Computed values

r²SCAN+rVV10 run on Ga1 Sb1 Sn2 (I-42d, #122) finished: Bader volume averaged over Ga sites = 24.2 Å3, Bader volume averaged over Sn sites = 32.2 Å3, Bader volume averaged over Sb sites = 38.8 Å3
DFT (r2SCAN) run on B2 V2 Zr1 (I4/mmm, #139) finished: Bader volume averaged over Zr sites = 12.4 Å3, Bader volume averaged over V sites = 10.9 Å3, Bader volume averaged over B sites = 12.0 Å3
DFT (r2SCAN) run on Ca4 Ga1 Sn1 (C2/c, #15) finished: Bader volume averaged over Ca sites = 18.8 Å3, Bader volume averaged over Ga sites = 51.6 Å3, Bader volume averaged over Sn sites = 72.0 Å3
DFT (r2SCAN) run on Nb2 Ni3 S8 (Pbam, #55) finished: Bader volume averaged over Ni sites = 11.1 Å3, Bader volume averaged over Nb sites = 11.7 Å3, Bader volume averaged over S sites = 23.4 Å3